DFT results

CoAs2O6 (space group P-31m, trigonal), transition: Néel; HSE06 fit to orders; mean-field Néel temperature by the fit to orders in HSE06 24 K; Curie-Weiss temperature by the fit to orders in HSE06 -26 K; magnon bandwidth by the fit to orders in HSE06 4 meV; magnon speed by the fit to orders in HSE06 2.9 km/s
Cr2O(PO4) (space group C2/c, monoclinic), transition: Néel; HSE06 fit to orders; mean-field Néel temperature by the fit to orders in HSE06 426 K; Curie-Weiss temperature by the fit to orders in HSE06 -433 K; magnon bandwidth by the fit to orders in HSE06 67 meV; magnon speed by the fit to orders in HSE06 17.5 km/s
TlCuMnS2 (space group I-4m2, tetragonal), transition: Néel; HSE06 fit to orders; mean-field Néel temperature by the fit to orders in HSE06 491 K; Curie-Weiss temperature by the fit to orders in HSE06 -511 K; magnon bandwidth by the fit to orders in HSE06 52 meV; magnon speed by the fit to orders in HSE06 21.9 km/s